r²SCAN+rVV10 predicts that one triplet O2 molecule in amorphous MgAl2O4 (at one cell's lowest site, centred 2.29 Å from the nearest atom of the undisturbed glass, closest contact O to Mg 2.24 Å, at rest) (remark: a learned potential made the glass; bonds of the glass change; the search can miss sites where the gas takes an electron or reacts) has a highest harmonic frequency of the guest (host atoms fixed) of 1510 cm^-1, a 2nd highest harmonic frequency from the guest-only partial Hessian of 240 cm^-1, a 3rd highest harmonic frequency of the guest (host atoms fixed) of 210 cm^-1, a 4th largest harmonic wavenumber of the guest species with the host immobilized of 180 cm^-1, a 5th largest harmonic wavenumber of the guest species with the host immobilized of 150 cm^-1 and a 6th largest harmonic wavenumber of the guest species with the host immobilized of 110 cm^-1. r²SCAN+rVV10 predicts that one Kr atom in amorphous Ga2O3 (at one cell's lowest site, centred 2.22 Å from the nearest atom of the undisturbed glass, closest contact Kr to O 2.75 Å, at rest) (remark: a learned potential made the glass) has a highest harmonic frequency of the guest (host atoms fixed) of 170 cm^-1, a 2nd highest harmonic frequency from the guest-only partial Hessian of 140 cm^-1 and a 3rd highest harmonic frequency of the guest (host atoms fixed) of 100 cm^-1. r²SCAN+rVV10 predicts that one Ar atom in ZrSiO4 glass (static, min.-energy site, 1 cell, d(center–nearest atom) = 2.8 Å in pristine glass, min. contact d(Ar···O) = 2.91 Å) (remark: a learned potential made the glass) has a highest harmonic frequency of the guest (host atoms fixed) of 140 cm^-1, a 2nd highest harmonic frequency from the guest-only partial Hessian of 90 cm^-1 and a 3rd highest harmonic frequency of the guest (host atoms fixed) of 50 cm^-1. r²SCAN+rVV10 predicts that one He atom in amorphous Y2O3 (at one cell's bottleneck, in a ring of 3 Y and 3 O atoms, centred 1.92 Å from the nearest atom of the undisturbed glass, closest contact He to O 2.08 Å, at the transition state) (remark: a learned potential made the glass; bonds of the glass change) has a highest harmonic frequency of the guest (host atoms fixed) of 790 cm^-1 and a 2nd highest harmonic frequency from the guest-only partial Hessian of 570 cm^-1. r²SCAN+rVV10 gives one N2 molecule in borosilicate glass with an atomic ratio B:Si = 4:15 (modeled as Si30B8O72) (static, min.-energy site, 1 cell, d(center–nearest atom) = 3.21 Å in pristine glass, min. contact d(N···B) = 3.11 Å) (remark: the glass is a bond-switching model) a highest harmonic frequency of the guest (host atoms fixed) of 2500 cm^-1, a 2nd highest harmonic frequency from the guest-only partial Hessian of 90 cm^-1, a 3rd highest harmonic frequency of the guest (host atoms fixed) of 80 cm^-1, a 4th largest harmonic wavenumber of the guest species with the host immobilized of 70 cm^-1 and a 5th largest harmonic wavenumber of the guest species with the host immobilized of 50 cm^-1. r²SCAN+rVV10 predicts that one H2 molecule in Hf2Si2O5N2 glass (static, min.-energy site, 1 cell, d(center–nearest atom) = 2.5 Å in pristine glass, min. contact d(H···O) = 2.47 Å) (remark: a learned potential made the glass) has a highest harmonic frequency of the guest (host atoms fixed) of 4350 cm^-1, a 2nd highest harmonic frequency from the guest-only partial Hessian of 570 cm^-1, a 3rd highest harmonic frequency of the guest (host atoms fixed) of 510 cm^-1, a 4th largest harmonic wavenumber of the guest species with the host immobilized of 390 cm^-1, a 5th largest harmonic wavenumber of the guest species with the host immobilized of 340 cm^-1 and a 6th largest harmonic wavenumber of the guest species with the host immobilized of 220 cm^-1. r²SCAN+rVV10 gives one Ar atom in amorphous AlN (at one cell's bottleneck, in a ring of 6 Al and 6 N atoms, centred 1.68 Å from the nearest atom of the undisturbed glass, closest contact Ar to N 2.36 Å, at the transition state) (remark: a learned potential made the glass; bonds of the glass change; a lower path may be missing) a highest harmonic frequency of the guest (host atoms fixed) of 370 cm^-1 and a 2nd highest harmonic frequency from the guest-only partial Hessian of 280 cm^-1. r²SCAN+rVV10 gives one He atom in In2O3 glass (static, min.-energy site, 1 cell, d(center–nearest atom) = 2.41 Å in pristine glass, min. contact d(He···O) = 2.50 Å) (remark: a learned potential made the glass) a highest harmonic frequency of the guest (host atoms fixed) of 350 cm^-1, a 2nd highest harmonic frequency from the guest-only partial Hessian of 250 cm^-1 and a 3rd highest harmonic frequency of the guest (host atoms fixed) of 110 cm^-1. r²SCAN+rVV10 predicts that one H2 molecule in As2Se3 glass (transition state at a single cell's bottleneck: centre to nearest atom of the empty glass 1.52 Å, shortest guest–glass separation H···Se 2.63 Å) (remark: a learned potential made the glass) has a highest harmonic frequency of the guest (host atoms fixed) of 4230 cm^-1, a 2nd highest harmonic frequency from the guest-only partial Hessian of 470 cm^-1, a 3rd highest harmonic frequency of the guest (host atoms fixed) of 340 cm^-1, a 4th largest harmonic wavenumber of the guest species with the host immobilized of 280 cm^-1 and a 5th largest harmonic wavenumber of the guest species with the host immobilized of 270 cm^-1.